r²SCAN with a full core hole run on amorphous multicomponent oxide with In, Ga and Zn cations in a mole ratio of 3:1:1, O atom (neighbours Zn at 1.84 Å (which has 3 O), Zn at 1.89 Å (4 O), In at 2.07 Å (5 O); 2.65 Å from the defect) at an O vacancy (charge 0; the missing O was bonded to 3 In and 1 Zn; nearest metals In at 1.8 Å, In at 2.1 Å, Zn at 2.4 Å, In at 2.4 Å and Ga at 2.9 Å), broadening of 1 eV, energy axis shifted so the ZnO peak matches experiment (remark: such values missed their lab check; a learned potential made the glass) finished: O K-edge onset energy (σ = 0.25 Mb) = 531.66 eV, center of gravity of the O K-edge absorption from 528 to 548 eV = 538.68 eV, O K-edge XANES peak energy (peak 1 of 4) = 533.5 eV, energy position of oxygen K-edge XANES peak 2 of 4 = 535.1 eV, O K-edge absorption peak energy (3rd of 4 peaks) = 543.1 eV, oxygen K-edge absorption peak energy (4th of 4 peaks) = 546.6 eV
LAK with a full core hole on r²SCAN geometries run on amorphous Ga-Zn-O with Ga:Zn = 1:2, O atom (neighbours Ga at 1.92 Å (which has 5 O), Zn at 1.93 Å (4 O), Zn at 1.95 Å (4 O), Zn at 2.39 Å (5 O)), quenched structure 1, no defects, broadening of 1 eV, energy axis shifted so the ZnO peak matches experiment (remark: such values missed their lab check; a learned potential made the glass) finished: O K-edge onset energy (σ = 0.25 Mb) = 532.26 eV, center of gravity of the O K-edge absorption from 528 to 548 eV = 538.64 eV, O K-edge XANES peak energy (peak 1 of 3) = 534.1 eV, energy position of oxygen K-edge XANES peak 2 of 3 = 540.5 eV, O K-edge absorption peak energy (3rd of 3 peaks) = 544.9 eV
r²SCAN with a full core hole run on amorphous multicomponent oxide with In, Ga and Zn cations in a mole ratio of 3:1:2, O atom (neighbours Ga at 1.87 Å (which has 4 O), Ga at 1.88 Å (4 O), Ga at 1.89 Å (4 O)), quenched structure 7, no defects, broadening of 1 eV, energy axis shifted so the ZnO peak matches experiment (remark: such values missed their lab check; a learned potential made the glass) finished: O K-edge onset energy (σ = 0.25 Mb) = 533.05 eV, center of gravity of the O K-edge absorption from 528 to 548 eV = 538.71 eV, O K-edge XANES peak energy (peak 1 of 4) = 535.2 eV, energy position of oxygen K-edge XANES peak 2 of 4 = 538.2 eV, O K-edge absorption peak energy (3rd of 4 peaks) = 539.7 eV, oxygen K-edge absorption peak energy (4th of 4 peaks) = 546.7 eV
LAK with a full core hole on r²SCAN geometries run on amorphous multicomponent oxide with In, Ga and Zn cations in a mole ratio of 10:1:1, O atom (of those within 4 Å) whose 1s level changes most at an O vacancy (charge +2) (remark: such values missed their lab check; a learned potential made the glass; some sites aren't minima in HSE06; some sites include a lasting rearrangement of the glass) finished: mean O K-edge absorption onset over 33 sites (cross-section threshold 0.25 Mb, 1 eV broadening, calibrated to the measured ZnO peak) = 531.20 eV, min E_onset of the O K edge (33 sites, σ_abs = 0.25 Mb, broadening 1 eV, aligned to exp. ZnO peak) = 530.07 eV, upper end of the range of oxygen K-edge onsets across 33 sites (defined at 0.25 Mb, 1 eV spectral broadening, energy axis calibrated with the measured ZnO peak) = 532.10 eV, 1σ dispersion in the onset position of the oxygen K absorption edge over 33 sites = 0.44 eV, mean O K-edge NEXAFS onset of the 3 sites having 2 In, 1 Ga and 1 Zn as bonded neighbours (threshold of 0.25 Mb, spectra broadened by 1 eV and calibrated to the experimental peak of ZnO) = 531.76 eV, onset energy E_onset of the O K absorption edge at 0.25 Mb (average of the 6 sites with a first coordination shell of 3 In, 1 eV broadening, calibrated against the measured ZnO peak) = 530.81 eV
r²SCAN with a full core hole run on amorphous Ga2O3, O atom (neighbours Ga at 1.84 Å (which has 5 O), Ga at 1.93 Å (5 O), Ga at 1.94 Å (5 O)), defect-free, quenched sample 5, 1 eV broadening, energy scale calibrated to ZnO's measured peak (remark: such values missed their lab check; a learned potential made the glass) finished: O K-edge onset energy (σ = 0.25 Mb) = 532.32 eV, center of gravity of the O K-edge absorption from 528 to 548 eV = 539.37 eV, O K-edge XANES peak energy (peak 1 of 4) = 534.0 eV, energy position of oxygen K-edge XANES peak 2 of 4 = 536.7 eV, O K-edge absorption peak energy (3rd of 4 peaks) = 539.7 eV, oxygen K-edge absorption peak energy (4th of 4 peaks) = 542.5 eV
r²SCAN with half a core hole run on amorphous multicomponent oxide with In, Ga and Zn cations in a mole ratio of 3:2:1, O atom (neighbours Ga at 1.90 Å (which has 5 O), In at 2.15 Å (6 O), Zn at 2.20 Å (5 O), In at 2.27 Å (5 O)), quenched structure 3, no defects, broadening of 1 eV, energy axis shifted so the ZnO peak matches experiment (remark: such values missed their lab check; a learned potential made the glass) finished: O K-edge onset energy (σ = 0.25 Mb) = 531.96 eV, center of gravity of the O K-edge absorption from 528 to 548 eV = 538.80 eV, O K-edge XANES peak energy (peak 1 of 4) = 534.3 eV, energy position of oxygen K-edge XANES peak 2 of 4 = 538.1 eV, O K-edge absorption peak energy (3rd of 4 peaks) = 541.1 eV, oxygen K-edge absorption peak energy (4th of 4 peaks) = 545.6 eV
r²SCAN with a full core hole run on amorphous In-Zn-O with In:Zn = 2:1, O atom (neighbours In at 2.06 Å (which has 5 O), In at 2.09 Å (6 O), In at 2.15 Å (6 O)), quenched structure 7, no defects, broadening of 1 eV, energy axis shifted so the ZnO peak matches experiment (remark: such values missed their lab check; a learned potential made the glass) finished: O K-edge onset energy (σ = 0.25 Mb) = 531.36 eV, center of gravity of the O K-edge absorption from 528 to 548 eV = 538.30 eV, O K-edge XANES peak energy (peak 1 of 4) = 533.6 eV, energy position of oxygen K-edge XANES peak 2 of 4 = 535.7 eV, O K-edge absorption peak energy (3rd of 4 peaks) = 541.4 eV, oxygen K-edge absorption peak energy (4th of 4 peaks) = 544.7 eV
r²SCAN with a full core hole run on amorphous Ga-Zn-O with Ga:Zn = 2:1, O atom (neighbours Ga at 1.85 Å (which has 4 O), Ga at 1.85 Å (4 O), Zn at 2.02 Å (4 O)), quenched structure 4, no defects, broadening of 1 eV, energy axis shifted so the ZnO peak matches experiment (remark: such values missed their lab check; a learned potential made the glass) finished: O K-edge onset energy (σ = 0.25 Mb) = 532.31 eV, center of gravity of the O K-edge absorption from 528 to 548 eV = 538.80 eV, O K-edge XANES peak energy (peak 1 of 3) = 534.2 eV, energy position of oxygen K-edge XANES peak 2 of 3 = 538.7 eV, O K-edge absorption peak energy (3rd of 3 peaks) = 546.2 eV
LAK with a full core hole on r²SCAN geometries run on amorphous In-Ga-O with In:Ga = 2:1, O atom (neighbours Ga at 1.87 Å (which has 4 O), In at 2.10 Å (6 O), In at 2.13 Å (6 O)), defect-free cell from quench 5, reconstructed into a lower-energy geometry, 1 eV spectral smearing, energy scale anchored to the experimental peak of ZnO (remark: such values missed their lab check; a learned potential made the glass) finished: O K-edge onset energy (σ = 0.25 Mb) = 531.87 eV, center of gravity of the O K-edge absorption from 528 to 548 eV = 538.38 eV, O K-edge XANES peak energy (peak 1 of 4) = 533.7 eV, energy position of oxygen K-edge XANES peak 2 of 4 = 535.8 eV, O K-edge absorption peak energy (3rd of 4 peaks) = 537.7 eV, oxygen K-edge absorption peak energy (4th of 4 peaks) = 541.5 eV
r²SCAN with a full core hole run on low-density non-crystalline InGaZnO4 (mass density 5.53 g/cm³), O atom (of a hydroxyl; neighbours Zn at 1.96 Å (which has 5 O), Ga at 2.10 Å (5 O), Zn at 2.40 Å (5 O); H at 0.973 Å; 0.97 Å from the defect) at interstitial H (charge +1; as a hydroxyl; nearest metals Zn at 2.4 Å, Ga at 2.7 Å, Zn at 2.8 Å, Ga at 2.8 Å and Zn at 2.9 Å), broadening of 1 eV, energy axis shifted so the ZnO peak matches experiment (remark: such values missed their lab check; a learned potential made the glass) finished: O K-edge onset energy (σ = 0.25 Mb) = 533.34 eV, center of gravity of the O K-edge absorption from 528 to 548 eV = 539.30 eV, O K-edge XANES peak energy (peak 1 of 3) = 535.4 eV, energy position of oxygen K-edge XANES peak 2 of 3 = 539.5 eV, O K-edge absorption peak energy (3rd of 3 peaks) = 542.5 eV
LAK with a full core hole on r²SCAN geometries run on amorphous In-Zn-O with In:Zn = 1:1, O atom (of a hydroxyl; neighbours Zn at 2.03 Å (which has 5 O), In at 2.27 Å (6 O), In at 2.36 Å (5 O); H at 0.984 Å; 0.98 Å from the defect) at interstitial H (charge +1; as a hydroxyl; nearest metals Zn at 2.5 Å, Zn at 2.6 Å, Zn at 2.6 Å, In at 2.6 Å and In at 2.8 Å), broadening of 1 eV, energy axis shifted so the ZnO peak matches experiment (remark: such values missed their lab check; a learned potential made the glass) finished: O K-edge onset energy (σ = 0.25 Mb) = 533.26 eV, center of gravity of the O K-edge absorption from 528 to 548 eV = 539.44 eV, O K-edge XANES peak energy (peak 1 of 4) = 534.9 eV, energy position of oxygen K-edge XANES peak 2 of 4 = 536.6 eV, O K-edge absorption peak energy (3rd of 4 peaks) = 539.9 eV, oxygen K-edge absorption peak energy (4th of 4 peaks) = 544.8 eV
r²SCAN with half a core hole run on amorphous multicomponent oxide with In, Ga and Zn cations in a mole ratio of 2:3:1, O atom (neighbours Ga at 1.90 Å (which has 5 O), Ga at 2.01 Å (5 O), In at 2.17 Å (6 O), Ga at 2.19 Å (5 O); 2.4 Å from the defect) at an O vacancy (charge +2; the missing O was bonded to 1 In and 2 Ga; nearest metals In at 2.1 Å, Ga at 2.3 Å, Ga at 2.5 Å, Ga at 2.6 Å and Ga at 3.5 Å), broadening of 1 eV, energy axis shifted so the ZnO peak matches experiment (remark: such values missed their lab check; a learned potential made the glass) finished: O K-edge onset energy (σ = 0.25 Mb) = 532.26 eV, center of gravity of the O K-edge absorption from 528 to 548 eV = 539.05 eV, O K-edge XANES peak energy (peak 1 of 2) = 535.2 eV, energy position of oxygen K-edge XANES peak 2 of 2 = 540.9 eV
r²SCAN with a full core hole run on amorphous multicomponent oxide with In, Ga and Zn cations in a mole ratio of 1:1:4, O atom (neighbours Zn at 1.93 Å (which has 4 O), Zn at 1.99 Å (4 O), Zn at 2.00 Å (4 O), Zn at 2.05 Å (4 O)), quenched structure 6, no defects, broadening of 1 eV, energy axis shifted so the ZnO peak matches experiment (remark: such values missed their lab check; a learned potential made the glass) finished: O K-edge onset energy (σ = 0.25 Mb) = 532.34 eV, center of gravity of the O K-edge absorption from 528 to 548 eV = 538.47 eV, O K-edge XANES peak energy (peak 1 of 2) = 536.3 eV, energy position of oxygen K-edge XANES peak 2 of 2 = 542.7 eV
LAK with a full core hole on r²SCAN geometries run on amorphous multicomponent oxide with In, Ga and Zn cations in a mole ratio of 5:1:3, O atom (neighbours Ga at 1.83 Å (which has 4 O), In at 2.07 Å (5 O), In at 2.18 Å (6 O)), quenched structure 5, no defects, broadening of 1 eV, energy axis shifted so the ZnO peak matches experiment (remark: such values missed their lab check; a learned potential made the glass) finished: O K-edge onset energy (σ = 0.25 Mb) = 532.21 eV, center of gravity of the O K-edge absorption from 528 to 548 eV = 538.06 eV, O K-edge XANES peak energy (peak 1 of 2) = 534.4 eV, energy position of oxygen K-edge XANES peak 2 of 2 = 537.0 eV
LAK with a full core hole on r²SCAN geometries run on amorphous multicomponent oxide with In, Ga and Zn cations in a mole ratio of 1:3:2, O atom (neighbours Ga at 1.78 Å (which has 4 O), In at 2.04 Å (5 O), In at 2.13 Å (5 O)), quenched structure 8, no defects, broadening of 1 eV, energy axis shifted so the ZnO peak matches experiment (remark: such values missed their lab check; a learned potential made the glass) finished: O K-edge onset energy (σ = 0.25 Mb) = 531.91 eV, center of gravity of the O K-edge absorption from 528 to 548 eV = 538.76 eV, O K-edge XANES peak energy (peak 1 of 3) = 533.6 eV, energy position of oxygen K-edge XANES peak 2 of 3 = 535.7 eV, O K-edge absorption peak energy (3rd of 3 peaks) = 538.0 eV
LAK with a full core hole on r²SCAN geometries run on amorphous multicomponent oxide with In, Ga and Zn cations in a mole ratio of 1:2:1, O atom (neighbours Ga at 1.85 Å (which has 4 O), Zn at 1.92 Å (4 O), In at 2.06 Å (4 O); 3.03 Å from the defect) at an O vacancy (charge 0; the missing O was bonded to 1 In, 1 Ga and 1 Zn; nearest metals Ga at 1.7 Å, Zn at 1.7 Å, In at 2.9 Å, Ga at 3.1 Å and Ga at 3.2 Å), broadening of 1 eV, energy axis shifted so the ZnO peak matches experiment (remark: such values missed their lab check; a learned potential made the glass; includes a lasting rearrangement of the glass) finished: O K-edge onset energy (σ = 0.25 Mb) = 531.72 eV, center of gravity of the O K-edge absorption from 528 to 548 eV = 538.42 eV, O K-edge XANES peak energy (peak 1 of 4) = 534.6 eV, energy position of oxygen K-edge XANES peak 2 of 4 = 536.9 eV, O K-edge absorption peak energy (3rd of 4 peaks) = 539.2 eV, oxygen K-edge absorption peak energy (4th of 4 peaks) = 544.9 eV
LAK with a full core hole on r²SCAN geometries run on amorphous In-Zn-O with In:Zn = 1:3, O atom (neighbours Zn at 1.87 Å (which has 4 O), Zn at 1.88 Å (4 O), Zn at 1.93 Å (4 O); 2.94 Å from the defect) at an O vacancy (charge 0; the missing O was bonded to 2 In and 1 Zn; nearest metals In at 2.0 Å, In at 2.1 Å, Zn at 2.6 Å, Zn at 2.8 Å and Zn at 3.4 Å), broadening of 1 eV, energy axis shifted so the ZnO peak matches experiment (remark: such values missed their lab check; a learned potential made the glass; it may ionize in a larger cell) finished: O K-edge onset energy (σ = 0.25 Mb) = 531.38 eV, center of gravity of the O K-edge absorption from 528 to 548 eV = 538.96 eV, O K-edge XANES peak energy (peak 1 of 3) = 534.0 eV, energy position of oxygen K-edge XANES peak 2 of 3 = 542.3 eV, O K-edge absorption peak energy (3rd of 3 peaks) = 546.6 eV
r²SCAN with a full core hole run on amorphous multicomponent oxide with In, Ga and Zn cations in a mole ratio of 1:4:1, O atom (neighbours Ga at 1.83 Å (which has 4 O), Ga at 1.87 Å (5 O), Ga at 2.01 Å (6 O)), quenched structure 2, no defects, broadening of 1 eV, energy axis shifted so the ZnO peak matches experiment (remark: such values missed their lab check; a learned potential made the glass) finished: O K-edge onset energy (σ = 0.25 Mb) = 533.00 eV, center of gravity of the O K-edge absorption from 528 to 548 eV = 539.06 eV, O K-edge XANES peak energy (peak 1 of 2) = 535.6 eV, energy position of oxygen K-edge XANES peak 2 of 2 = 540.3 eV
r²SCAN with half a core hole run on amorphous In-Zn-O with In:Zn = 1:5, O atom (neighbours Zn at 1.89 Å (which has 4 O), Zn at 1.92 Å (4 O), Zn at 1.96 Å (4 O), Zn at 2.04 Å (5 O); 3.36 Å from the defect) at an O vacancy (charge +2; the missing O was bonded to 4 Zn; nearest metals Zn at 1.7 Å, Zn at 2.1 Å, Zn at 2.9 Å, Zn at 2.9 Å and Zn at 3.0 Å), broadening of 1 eV, energy axis shifted so the ZnO peak matches experiment (remark: such values missed their lab check; a learned potential made the glass) finished: O K-edge onset energy (σ = 0.25 Mb) = 532.09 eV, center of gravity of the O K-edge absorption from 528 to 548 eV = 539.15 eV, O K-edge XANES peak energy (peak 1 of 2) = 536.5 eV, energy position of oxygen K-edge XANES peak 2 of 2 = 542.9 eV
r²SCAN with half a core hole run on amorphous In-Ga-O with In:Ga = 1:1, O atom (neighbours Ga at 1.80 Å (which has 4 O), In at 2.05 Å (5 O), In at 2.21 Å (6 O)), quenched structure 8, no defects, broadening of 1 eV, energy axis shifted so the ZnO peak matches experiment (remark: such values missed their lab check; a learned potential made the glass) finished: O K-edge onset energy (σ = 0.25 Mb) = 531.97 eV, center of gravity of the O K-edge absorption from 528 to 548 eV = 539.04 eV, O K-edge XANES peak energy (peak 1 of 4) = 534.1 eV, energy position of oxygen K-edge XANES peak 2 of 4 = 535.8 eV, O K-edge absorption peak energy (3rd of 4 peaks) = 537.7 eV, oxygen K-edge absorption peak energy (4th of 4 peaks) = 540.0 eV
LAK with a full core hole on r²SCAN geometries run on amorphous multicomponent oxide with In, Ga and Zn cations in a mole ratio of 2:1:2, O atom (neighbours Zn at 1.97 Å (which has 4 O), In at 2.04 Å (6 O), In at 2.09 Å (5 O)), quenched structure 6, no defects, broadening of 1 eV, energy axis shifted so the ZnO peak matches experiment (remark: such values missed their lab check; a learned potential made the glass) finished: O K-edge onset energy (σ = 0.25 Mb) = 531.65 eV, center of gravity of the O K-edge absorption from 528 to 548 eV = 538.22 eV, O K-edge XANES peak energy (peak 1 of 3) = 533.2 eV, energy position of oxygen K-edge XANES peak 2 of 3 = 538.8 eV, O K-edge absorption peak energy (3rd of 3 peaks) = 543.0 eV
r²SCAN with half a core hole run on amorphous In-Ga oxide (In:Ga = 1:2), O atom (neighbours Ga at 1.88 Å (which has 4 O), Ga at 1.96 Å (5 O), Ga at 2.03 Å (5 O), In at 2.33 Å (6 O)), defect-free, quenched sample 3, 1 eV broadening, energy scale calibrated to ZnO's measured peak (remark: such values missed their lab check; a learned potential made the glass) finished: O K-edge onset energy (σ = 0.25 Mb) = 533.34 eV, center of gravity of the O K-edge absorption from 528 to 548 eV = 539.30 eV, O K-edge XANES peak energy (peak 1 of 3) = 535.1 eV, energy position of oxygen K-edge XANES peak 2 of 3 = 538.2 eV, O K-edge absorption peak energy (3rd of 3 peaks) = 545.2 eV
r²SCAN with a full core hole run on amorphous Ga-Zn-O with Ga:Zn = 5:1, O atom (neighbours Ga at 1.79 Å (which has 4 O), Zn at 1.96 Å (4 O), Zn at 1.99 Å (4 O), Zn at 2.38 Å (5 O)), quenched structure 6, no defects, broadening of 1 eV, energy axis shifted so the ZnO peak matches experiment (remark: such values missed their lab check; a learned potential made the glass) finished: O K-edge onset energy (σ = 0.25 Mb) = 532.16 eV, center of gravity of the O K-edge absorption from 528 to 548 eV = 538.52 eV, oxygen K-shell absorption peak energy E_p (only peak) = 535.1 eV
r²SCAN with a full core hole run on amorphous Ga-Zn-O with Ga:Zn = 1:1, O atom (neighbours Ga at 1.83 Å (which has 4 O), Ga at 1.88 Å (4 O), Ga at 2.11 Å (5 O)), quenched structure 7, no defects, broadening of 1 eV, energy axis shifted so the ZnO peak matches experiment (remark: such values missed their lab check; a learned potential made the glass) finished: O K-edge onset energy (σ = 0.25 Mb) = 532.51 eV, center of gravity of the O K-edge absorption from 528 to 548 eV = 538.58 eV, O K-edge XANES peak energy (peak 1 of 2) = 534.2 eV, energy position of oxygen K-edge XANES peak 2 of 2 = 540.2 eV